r²SCAN predicts that an In atom (bonded to 5 O; to 6 O without the defect; 2.61 Å from the defect) at an O vacancy holding one H (charge +1; as H on metal; the missing O was bonded to 2 In, 1 Ga and 1 Zn; nearest metals Zn at 2.1 Å, Ga at 2.2 Å, In at 2.6 Å, In at 2.7 Å and Ga at 3.3 Å) in InGaZnO4 (amorphous, low density, 4.75 g/cm³) (remark: such values missed their lab check, which had only other elements; a learned potential made the glass; the sign means little, as η is near 1) has a quadrupole coupling C_Q of ¹¹⁵In of 219 MHz and a field-gradient asymmetry η of 0.97.

HSE06 at r2SCAN's lattice predicts that the C_O–C_Si complex in alpha-quartz silica in P3_221 (charge +1, C1 symmetry, local vibrational mode: the 3rd highest of 3) (remark: its lab check passed, but had no case like this; may lie within the host's longitudinal optical band) has a harmonic wavenumber of 1329 cm-1.